{"formula": "SnGe2Si4", "sg": "Imm2", "case": "neutral Sn vacancy (next to 4 Si), 28-atom cell, from the pure elements", "xc": "vdW-DF2", "remark": "doubtful: it includes the strain energy of another functional's geometry", "energy of formation [eV]": 0.4}